Calculated properties

crystal	system	method	shortest bond length Pd-Pd [Å]	longest bond length Pd-Pd [Å]	bond length Pd-O (to the adsorbate) [Å]
adsorbate-free Pd(111)	surface Pd atom (bonded to 9 Pd, and to O of the adsorbate; 0.1 Å above the adsorbate-free surface's top heavy atom; one of 3 alike) beside adsorbed atomic O, coverage 0.95 per nm²	r2SCAN+rVV10	2.71	2.88	1.98